Computed values

When InGaS2 in C2/c is calculated with r2SCAN+rVV10, the enthalpy of formation is -0.7 eV/atom.

When Pb2YSbO6 in #146 is calculated with HSEsol, the enthalpy of formation is -1.9 eV/atom.

We ran r²SCAN on Pd5RhTe4 in P1 and found that its enthalpy of formation is -0.4 eV/atom.

We ran r2SCAN+D4 on Bi4GeTe4 in #164 and found that its enthalpy of formation is -0.1 eV/atom.

We ran r²SCAN on PdTaO4 (palladium tantalum oxide) in #65 and found that its enthalpy of formation is -1.9 eV/atom.

When Ti3Ga2N2 (titanium gallium nitride) in #164 is calculated with r²SCAN, the enthalpy of formation is -1.3 eV/atom.

We ran r²SCAN on Sr2Ga(PO4)(OH)4 in I-4 and found that its enthalpy of formation is -2.2 eV/atom.

When ZnAl2SiAs4 in I-4 is calculated with HSE, the enthalpy of formation is -0.4 eV/atom.

Experiment gives SiO2 (P3221) a formation enthalpy of -910.94 kJ/mol (alpha, 298 K). When low quartz (SiO2) is calculated with r2SCAN+U, the enthalpy of formation is -3.1 eV/atom.

We ran r2SCAN+rVV10 on Ta3InC2 in P63/mmc and found that its enthalpy of formation is -0.6 eV/atom.

We ran r²SCAN on Sc10Zr5Ru10Ag9Si in #79 and found that its enthalpy of formation is -0.5 eV/atom.

We ran r²SCAN on Li2Ba2Mg2Al2GeSiN8 in P-4 and found that its enthalpy of formation is -1.1 eV/atom.

We ran r2SCAN+rVV10 on AgCuInGaSe4 in I-4 and found that its enthalpy of formation is -0.5 eV/atom.

When W2Si (tungsten silicide) in #140 is calculated with r²SCAN, the enthalpy of formation is -0.1 eV/atom.

We ran r2SCAN+D4 on 2H-VSe2 and found that its enthalpy of formation is -0.9 eV/atom.

We ran r2SCAN+rVV10 on In2AlN3 (indium aluminum nitride) in #44 and found that its enthalpy of formation is -0.6 eV/atom.